DFT results

interstitial carbon near the interfaces of SiO2 on the polar basal faces of 4H-SiC, 6.1 Å from interface 2 into the 4H-SiC, C-face (000-1) 4H-SiC in contact with SiO2, 1×C + 2×Si bonds for Q = +2, 4×Si bonds for Q = -2 by r²SCAN (remark: one site in one model; a lower state of another sort isn't counted; the defect moves or rebonds away from this site; its depth differs with its charge; the same calculation in HSE06 missed its lab check) => E(-1/-2) − EV in terms of the 4H-SiC valence band edge 2.31 eV